HSE06 gives Cr on Si's site in beta-Si3N4 (P63/m) (charge -2, spin 2, about Cs symmetry, nucleus: N with 2 Si at 1.66 Å and 1 Cr at 1.96 Å, 1.96 Å from the atom with the most spin) (remark: the sign means little, as η is near 1) a quadrupole coupling eQVzz/h of ¹⁴N of -1.42 MHz and a field-gradient asymmetry η of 0.97.